crystal, space group, system, functional, result
CrCu48Sn15, Fmm2, no spin, r²SCAN, formation enthalpy 0.07 eV/atom
ClF2In, No. 74, -, r²SCAN+rVV10, computed bandgap energy 2.26 eV
BiPd6Zr(112), No. 123, -, r²SCAN, surface energy σ 1.29 J/m^2
PdZnIn, Pnma, -, r²SCAN+rVV10, G 43 GPa; Young modulus 116 GPa
CdGa16Zr31, No. 42, -, r²SCAN, ρ_calc 6.90 g/cm³; signed distance to the hull of all other phases (positive above) 21 meV per atom; atomisation energy per atom 5.15 eV/atom; N(E_F) 0.80 per eV per atom
Ag2GeS3, Cmc21, -, r²SCAN, minimum site-exchange energy of two unlike atoms 2.40 eV
Al4NiSr, No. 51, -, "r²SCAN, from the Fermi surface", mean plasma energy ħω_p 3.29 eV
LiBaN, P42/mmc, (101) surface, r²SCAN, work function φ 2.25 eV
Mg2MoO4(100), No. 61, -, r²SCAN+U, surface energy σ 1.43 J/m^2
silver hexafluorosilicate, No. 164, -, r²SCAN+rVV10, "DOS effective mass of electrons m_de 0.50 m0; m*_DOS,h 17.81 m0; closest approach in energy of the next band to the lowest conduction band in the vicinity of the CBM 3.72 eV; lightest principal electron mass 0.49 m0; effective electron mass m_n* in the direction of largest mass 0.52 m0; energy separation between the CBM and the opposite-spin conduction band edge 0.00 eV"
thortveitite-type Mg2As2O7, C2/m, -, an optimally tuned hybrid (PBE-based), tuned short-range exact-exchange admixture 32.1 %; spread Ω of the Wannier function used in the optimal tuning 0.84 Å²
BeP4Si2Zn, No. 82, nitrogen substituting for silicon, the study of a defect in HSE06 (with r²SCAN's lattice and size correction), "depth of the defect donor level from the conduction band edge (HSE06 hybrid functional) 1.42 eV; acceptor transition level of the defect above the valence band maximum (HSE06) 1.13 eV; distance of the deepest charge transition level from the closer band edge, calculated with HSE06 0.83 eV"